Computed values

formula	symmetry	functional	result
Nb2In5	P4/mbm	DFT-r2SCAN	shear modulus 61.9 GPa; Young's modulus 154 GPa; Poisson ratio 0.24; density 8.33 g/cm³; hydrostatic bulk modulus 99.3 GPa; universal anisotropy index 0.13
Ga2ZrCl6	P21/c	r²SCAN+rVV10	electron density of states mass 2.5 m_e; effective density of conduction states at 300 K 1e+20 per cm³; distance to the next conduction band 0.07 eV; hole mass 1.9 m_e; hole density of states mass 3.7 m_e; effective density of valence states at 300 K 1.8e+20 per cm³
MgCoIn5	P4/mmm	DFT-r2SCAN	log moment slope with log volume 3.53; hydrostatic bulk modulus 55.8 GPa
C12H25NO13	P1	r²SCAN+rVV10 shifted to the HSE06 gap	refractive index at long wavelengths 1.58; electronic permittivity 2.49; refractive index at 589 nm 1.59; birefringence at long wavelengths 0.042; birefringence at 589 nm 0.044; Abbe number 74
Mg2Mn3O8	R-3m	r²SCAN+U	formation energy -2.3 eV/atom
VRh8Ga2	C2/m	DFT-r2SCAN	colour CIELAB (L*) 88; colour CIELAB (a*) 0.00; colour CIELAB (b*) 1; colour CIELAB (C*) 1
Sc3AuZn2	P-3m1	DFT-r2SCAN	states at the Fermi level 0.63 per eV per atom
La6Ga2ON	Fm-3m	r²SCAN+rVV10	colour CIELAB (L*) 81; colour CIELAB (a*) 5; colour CIELAB (b*) 1; colour CIELAB (C*) 5